Q: What does ωB97M-V//r²SCAN+rVV10 give for the reaction O-H* + Hf(OtBu)4 → O-Hf(OtBu)3* + tBuOH (Hf(OtBu)4 = tetrakis(tert-butoxo)hafnium) at a full inhibitor layer of acetic acid (bound by AcOH + OH* → C2H3O2* + H2O; 3.4 per nm²), less one molecule per cell, on amorphous SiO2 with 4.1 OH per nm² (1.45 nm² cell) (remark: not checked against measurements; an unconfirmed saddle; one patch of a glass that a learned potential made; the slab has a lower form)?
A: The transition-state energy (relative to the separated reactants) is -0.96 eV and the activation barrier (from the adsorbed state) is 0.26 eV.

Task: estimate the one-shot HSE06 on r²SCAN+rVV10 orbitals and geometries result for a wurtzite ZnO (11-20) slab model (space group P63mc, 10 cation layers, no substrate) (NH-for-O exchange at a coverage of 1 per 29 Å² on each surface) (remark: this method missed its lab check; sensitive to the arrangement of H; the k-mesh can miss a band edge).
Answer: ionisation energy (from the bulk band edge, mean of both faces) 6.47 eV

Task: estimate the CCSD(T)//ωB97X-D3(BJ) result for gaseous SiEt(OMe)2 (name: ethyldimethoxosilicon) (remark: not checked against measurements).
Answer: vertical ionization energy 7.18 eV, adiabatic ionization energy 5.85 eV, vertical electron affinity 0.44 eV, adiabatic electron affinity 1.21 eV and anion vertical detachment energy 1.94 eV

Task: estimate the scalar-relativistic MP2 result for an isolated neutral Zn–Tc atom pair (lowest electronic state found, head-on collision, vs. center-of-mass energy) (remark: not checked against measurements).
Answer: distance of closest approach (at 1 eV) 2.078 Å, distance of closest approach (at 3 eV) 1.852 Å, distance of closest approach (at 10 eV) 1.593 Å, distance of closest approach (at 30 eV) 1.340 Å, distance of closest approach (at 100 eV) 1.063 Å and distance of closest approach (at 300 eV) 0.827 Å